Computed values

With r2SCAN, we obtain for the neutral Cu interstitial (Cu_i) in CoZr6Cl15 (Im-3m, no. 229) (vs. pure elements, 44 atoms/cell) a formation enthalpy of 2.31 eV.
With HISS, we obtain for a neutral Mo vacancy defect (v_Mo) (site 3 of 5) in Mo7TaN8 (Cm, no. 8) (simulation box of 32 atoms) a density of states within about 0.4 eV of the Fermi energy of 0.294 states/eV per atom.
Calculations on Ge substituting for C (next to 2 Mo, 1 Ti and 3 Zr) in Zr2TiMoC4 (P-1) (1 in 16) with PBEsol (remark: doubtful: the cell may not be fully relaxed) yield a density of states within about 0.4 eV of the Fermi energy of 0.366 states/eV per atom.
Calculations on the (100) surface of CrSi (P4/nmm) (10.5 Å film) with LDA (remark: doubtful: it includes the strain energy of another functional's geometry) yield a surface energy per unit area of 3.40 J m-2.